O vacancy with added NH near the interface of amorphous HfO₂ on amorphous In₂O₃, 0.0 Å from interface 1 on the amorphous HfO₂ side | TASK (remark: one site in one model; a metastable level in HSE06; the glass itself may hold the carrier; the passivant doesn't stay bonded at the defect; the defect moves or rebonds away from this site; a nearby site is lower; a lower state of another sort isn't counted; includes a wider rearrangement of the stack; its depth differs with its charge; the same calculation in HSE06 missed its lab check) | (+5/+4) charge transition level above the a-In₂O₃ VBM: 0.74 eV | (+4/+3) charge transition level above the a-In₂O₃ VBM: 0.80 eV